Crystal; Symmetry; System; Method; Mean screening shift of Ge 3d5/2 [eV]
Nb2Ni3Ge; P63/mmc; element: Ge; r²SCAN; -0.29
Ge4 I2 In1 Se1; P-3m1; element: Ge; r²SCAN; 0.19